Simulation summary

Crystal & Case & Method & Remark & Core-level O 1s binding-energy shift (relative to its element's mean in the defect-free film) [eV] \\
\hline
low-density a-InGaZnO₄ model with ρ = 5.24 g·cm⁻³ & O atom (neighbours Ga at 1.83 Å (which has 4 O), Ga at 1.89 Å (4 O), Zn at 1.94 Å (4 O)), sample 4, generated by quenching, no defect introduced & HSE06 ΔSCF on r2SCAN geometries & not checked against measurements; a learned potential made the glass & 0.07 \\